Q: What does DFT-PBEsol give for PtGe₂ (space group Pnnm, no. 58)?
A: The density of states within about 0.4 eV of the Fermi level is 0.371 states/eV per atom.

Task: estimate the HSE06+D3(BJ) result for Nb₄Si₃GeS₄ (space group I4̄2m, no. 121).
Answer: density of states within about 0.4 eV of the Fermi level 0.334 states/eV per atom

Task: estimate the r2SCAN-L result for Ba₂IrAgN (space group P4/mmm, no. 123).
Answer: density of states within about 0.4 eV of the Fermi level 0.400 states/eV per atom

Q: What does DFT-r2SCAN give for Zr₄V₃CrGe₄ (space group C2/m, no. 12)?
A: The density of states within about 0.4 eV of the Fermi level is 0.477 states/eV per atom and the highest zone-centre vibration of the computed cell is 310.2 cm⁻¹.

Task: estimate the DFT-HSE06 result for AuPd2 (space group Fm-3m).
Answer: density of states within about 0.4 eV of the Fermi level 1.214 states/eV per atom and highest zone-centre vibration of the computed cell 187.2 cm⁻¹

Q: What does optPBE-vdW give for FePtPdCu (space group F222)?
A: The density of states within about 0.4 eV of the Fermi level is 0.611 states/eV per atom, the spin polarisation near the Fermi level is -47.41 % and the largest spin moment on one atom is 3.150 μB.

Q: What does WC give for Zr5NbN6 (space group P-6m2)?
A: The density of states within about 0.4 eV of the Fermi level is 0.305 states/eV per atom.

Task: estimate the AM05 result for MnAlIn (space group Imma) (remark: not the ground state).
Answer: density of states within about 0.4 eV of the Fermi level 0.696 states/eV per atom, spin polarisation near the Fermi level -29.05 % and largest spin moment on one atom 2.205 μB

Q: What does WC give for PdNi2AgSn2 (space group Cmmm)?
A: The density of states within about 0.4 eV of the Fermi level is 0.512 states/eV per atom.

Q: What does DFT-HSE06 give for Mn₆Bi₃Se₂S (space group C2/m, no. 12) (remark: not the ground state)?
A: The density of states within about 0.4 eV of the Fermi level is 0.189 states/eV per atom, the spin polarisation near the Fermi level is 19.60 %, the largest spin moment on one atom is 4.582 μB and the energy of mixing from Mn2BiS and Mn2BiSe in the R-3m structure is 1.838 meV/atom.

Q: What does r2SCAN+SOC give for Hf3ZrS2 (space group P-3m1)?
A: The density of states within about 0.4 eV of the Fermi level is 0.300 states/eV per atom.

Q: What does optB88-vdW give for NaLaVO₄ (space group P4/nmm, no. 129) (-1.5% uniaxial strain along [001]) (remark: not the ground state)?
A: The density of states within about 0.4 eV of the Fermi level is 0.411 states/eV per atom, the spin polarisation near the Fermi level is 70.33 % and the largest spin moment on one atom is 0.805 μB.

Q: What does MS-B86bl give for Ti2VC2Si (space group P-6m2)?
A: The density of states within about 0.4 eV of the Fermi level is 0.403 states/eV per atom.

Q: What does GFN1-xTB (tight binding) give for HfW4Se10 (space group P-3m1)?
A: The density of states within about 0.4 eV of the Fermi level is 0.523 states/eV per atom, the shear modulus (Hill average) is 28.96 GPa, the Young's modulus (Hill average) is 72.29 GPa, the elastic constant C11 is 112.0 GPa, the elastic constant C12 is 11.79 GPa and the elastic constant C13 is 28.74 GPa.

Q: What does DFT-r2SCAN give for Sr₃CaN₄H₂ (space group P1, no. 1)?
A: The density of states within about 0.4 eV of the Fermi level is 0.368 states/eV per atom, the highest zone-centre vibration of the computed cell is 1263 cm⁻¹ and the energy of mixing from Sr2N2H and Ca2N2H in the C2/c structure is 6.282 meV/atom.

Task: estimate the N12 result for Ir₂ZnZr (space group I4/mmm, no. 139).
Answer: density of states within about 0.4 eV of the Fermi level 0.237 states/eV per atom

Q: What does LDA+U give for B2 LuZn (space group Pm-3m)?
A: The density of states within about 0.4 eV of the Fermi level is 0.799 states/eV per atom.

Task: estimate the DFT (LDA) result for NbSO (space group Pm, no. 6).
Answer: density of states within about 0.4 eV of the Fermi level 0.455 states/eV per atom

Q: What does DFT-HSE06 give for Ga2Al5P4Bi3 (space group R3m)?
A: The density of states within about 0.4 eV of the Fermi level is 0.041 states/eV per atom.

Task: estimate the DFT-HSE06 result for Ni3Pb (space group I4/mmm).
Answer: density of states within about 0.4 eV of the Fermi level 0.458 states/eV per atom and highest zone-centre vibration of the computed cell 238.7 cm⁻¹

Q: What does DFT (LDA) give for NbSn2PtSe8 (space group P2/m) (on the lattice of NbSn2PtS8)?
A: The density of states within about 0.4 eV of the Fermi level is 0.426 states/eV per atom.

Task: estimate the BLYP result for L12 PtCu₃.
Answer: density of states within about 0.4 eV of the Fermi level 0.431 states/eV per atom

Task: estimate the DFT-HSE06 result for ordered Ti₂Mg₀.₅Cd₀.₅ (space group Cmmm, no. 65) (remark: doubtful: the average over energy may be far from the value at the Fermi level itself, and can even change the other way).
Answer: density of states within about 0.4 eV of the Fermi level 0.416 states/eV per atom

Task: estimate the OFR2 result for ordered AlSb₀.₂₅As₀.₇₅ (space group Pm3̄m, no. 221).
Answer: density of states within about 0.4 eV of the Fermi level 0.413 states/eV per atom